First-principles data

C on O's site with added H near the interface of amorphous Al2O3 on β-Ga2O3(-201) (3.4 Å from interface 1 on the β-Ga$_2$O$_3$ side) was studied in HSE06 (remark: one site in one model; the passivant doesn't stay bonded at the defect; includes a wider rearrangement of the stack; an unsure charge correction; this method missed its lab check), where its (+5/+3) charge transition level above the VBM of β-Ga$_2$O$_3$ equals 2.36 eV.